TlIrF6 (space group R-3, rhombohedral) | r²SCAN | magnetisation 0.19 T